## aqueous hydrolysis step [TeO(C2O4)(OH)3]⁻ + H2O → [TeO(C2O4)(OH)4]²⁻ + H⁺, ligand, in any protonation state: oxalate
ωB97M-V/SMD//B3LYP-D4 with 12 explicit outer waters results
remark: this method missed its lab check; the method's mean absolute error on like measurements is 1.6 log units
negative base-10 logarithm of the acid dissociation constant at 25 °C: 5.2
standard reaction Gibbs energy at 25 °C: 29.7 kJ mol⁻¹

## acid dissociation [Pt(C2H3N3)(H2O)3]²⁺ ⇌ [Pt(C2H3N3)(OH)(H2O)2]⁺ + H⁺ in water, ligand, in any protonation state: 1,2,4-triazole
LC-ωPBE-D3(BJ)/SMD//B3LYP-D4 with no outer waters and a literature proton hydration energy results
remark: the same calculation in ωB97M-V/SMD missed its lab check; the method's mean absolute error on like measurements is 4.1 log units
negative base-10 logarithm of the acid dissociation constant at 25 °C: 0.9

## dissociation of [Ru(C2H3N3)2(H2O)4]³⁺ into [Ru(C2H3N3)2(OH)(H2O)3]²⁺ and H⁺ in water, ligand, in any protonation state: 1,2,4-triazole
ωB97M-V/SMD//B3LYP-D4 with 12 explicit outer waters results
remark: this method missed its lab check; the method's mean absolute error on like measurements is 1.6 log units
negative base-10 logarithm of the acid dissociation constant at 25 °C: 0.2
standard reaction Gibbs energy at 25 °C: 1.2 kJ mol⁻¹

## the aqueous equilibrium [Fe(CH3N5)2(OH)2(H2O)2]⁺ ⇌ [Fe(CH2N5)(CH3N5)(OH)2(H2O)2] + H⁺, ligand, in any protonation state: 5-aminotetrazolate
LC-ωPBE-D3(BJ)/SMD//B3LYP-D4 with no outer waters and a literature proton hydration energy results
remark: the same calculation in ωB97M-V/SMD missed its lab check; the method's mean absolute error on like measurements is 4.1 log units
negative base-10 logarithm of the acid dissociation constant at 25 °C: 6.9

## acid dissociation [Mn(C2H4NO2)(H2O)4]⁺ ⇌ [Mn(C2H4NO2)(OH)(H2O)3] + H⁺ in water, ligand, in any protonation state: glycinate
PBE0-D3(BJ)/SMD//B3LYP-D4 with no outer waters and a literature proton hydration energy results
remark: the same calculation in ωB97M-V/SMD missed its lab check; the method's mean absolute error on like measurements is 4.1 log units
negative base-10 logarithm of the acid dissociation constant at 25 °C: 13.5

## the aqueous equilibrium [Bi(C4H4O6)(H2O)5]⁺ ⇌ [Bi(C4H3O6)(H2O)3] + 2 H2O + H⁺, ligand, in any protonation state: L-tartrate
ωB97M-V/SMD//B3LYP-D4 with no outer waters and a literature proton hydration energy results
remark: this method missed its lab check; the method's mean absolute error on like measurements is 4.1 log units
negative base-10 logarithm of the acid dissociation constant at 25 °C: -2.6
standard reaction Gibbs energy at 25 °C: -14.8 kJ mol⁻¹

## reaction [Hf(C2H3O2)(OH)(H2O)4]²⁺ + H2O = [Hf(C2H3O2)(OH)2(H2O)4]⁺ + H⁺ in water, ligand, in any protonation state: acetate
r2SCAN-D4/SMD//B3LYP-D4 with 12 explicit outer waters results
remark: the same calculation in ωB97M-V/SMD missed its lab check; the method's mean absolute error on like measurements is 2.6 log units
negative base-10 logarithm of the acid dissociation constant at 25 °C: 2.4

## acid dissociation [Au(C5H7O2)(H2O)3]²⁺ ⇌ [Au(C5H7O2)(OH)(H2O)2]⁺ + H⁺ in water, ligand, in any protonation state: acetylacetonate
PBE0-D3(BJ)/SMD//B3LYP-D4 with no outer waters and a literature proton hydration energy results
remark: the same calculation in ωB97M-V/SMD missed its lab check; the method's mean absolute error on like measurements is 4.1 log units; a structure keeps a stray imaginary mode
negative base-10 logarithm of the acid dissociation constant at 25 °C: -7.8

## aqueous deprotonation with ligand loss [VO2(C4H6O6)(H2O)3]⁺ → [VO(C4H4O6)(OH)(H2O)2] + H2O + H⁺, ligand, in any protonation state: L-tartrate
PBE0-D3(BJ)/SMD//B3LYP-D4 with 12 explicit outer waters results
remark: the same calculation in ωB97M-V/SMD missed its lab check; the method's mean absolute error on like measurements is 2.2 log units
negative base-10 logarithm of the acid dissociation constant at 25 °C: -6.9

## acid dissociation [La(C3H3O4)(H2O)8]²⁺ ⇌ [La(C3H2O4)(H2O)8]⁺ + H⁺ in water, ligand, in any protonation state: malonate
r2SCAN-D4/SMD//B3LYP-D4 with no outer waters and a literature proton hydration energy results
remark: the same calculation in ωB97M-V/SMD missed its lab check; the method's mean absolute error on like measurements is 4.0 log units
negative base-10 logarithm of the acid dissociation constant at 25 °C: 3.2

## protolytic equilibrium [Ge(C6H4O2)2(H2O)2] ⇌ [Ge(C6H4O2)2(OH)(H2O)]⁻ + H⁺ in aqueous medium, ligand, in any protonation state: catecholate
r2SCAN-D4/SMD//B3LYP-D4 with no outer waters and a literature proton hydration energy results
remark: the same calculation in ωB97M-V/SMD missed its lab check; the method's mean absolute error on like measurements is 4.0 log units
negative base-10 logarithm of the acid dissociation constant at 25 °C: -1.8

## reaction [As(C4H3O6)(OH)3]⁻(aq) ⇌ [As(C4H2O6)(OH)3]²⁻(aq) + H⁺(aq), ligand, in any protonation state: L-tartrate
DLPNO-CCSD(T)/CBS//B3LYP-D4 plus ωB97M-V/SMD solvation with no outer waters and a literature proton hydration energy results
remark: the same calculation in ωB97M-V/SMD missed its lab check; the method's mean absolute error on like measurements is 4.4 log units
negative base-10 logarithm of the acid dissociation constant at 25 °C: 6.3